TaVSi (P-62m)
functional: hybrid DFT (HSE06)
total magnetic moment per atom: 0.44 μB/atom